crystal  case  functional  remark  mean Bader charge of the O bonded to it (before the kick) [e]
surface of amorphous HfO<sub>2</sub>, initially bare, with 7.5 HBr per nm² added  recoil ejection of HfBr3 from the surface, outward-normal kick to the whole HfBr<sub>3</sub> group, 2 Hf-Br and 1 Hf-O bonds to the surface, Hf 1.29 Å below the highest atom, 1.19 nm² cell, 0 K  DFT-r2SCAN  a learned potential made the glass  -1.33